Simulation summary

PBEsol ΔSCF on HSE06 geometries run on Si3N4 on the polar planes of GaN, N atom (bonded to 1 Si at 1.94 Å and 3 Ga at 1.98 to 2.12 Å; 1.9 Å from the defect's centre; 0.6 Å into the GaN from the interface at the N face (000-1) of GaN) at a Si dangling bond (backed by three N) (charge +1; 0.6 Å into the amorphous Si3N4 from the interface at the N face (000-1) of GaN) in a stack (remark: atoms' shifts narrowly missed their lab check; one small model of the interface) finished: E_B(N 1s) − ⟨E_B⟩(N 1s inside defect-free GaN) = 0.84 eV, initial-state part of ΔE_B(N 1s) w.r.t. the mean E_B of interior sites in GaN with the defect absent = 0.95 eV, contribution of final-state effects to the nitrogen 1s XPS peak shift from the mean position inside the GaN without the defect = -0.11 eV
PBEsol on HSE06 geometries run on 4H-silicon carbide, (As(Si)–B(C)) defect complex, 4H polytype, charge +1, spin 1/2, on the quasi-cubic site of C and the quasi-cubic site of Si, about C1 symmetry, nucleus: Si with 3 C at 1.88 to 1.89 Å and 1 B at 1.93 Å, 1.93 Å from the atom with the most spin (remark: probably depends on the cell's size; the isotropic part lacks core polarization) finished: ²⁹Si isotropic hyperfine coupling constant = 10.7 MHz, ²⁹Si anisotropic hyperfine parameter b (with A∥ = a + 2b) = 0.32 MHz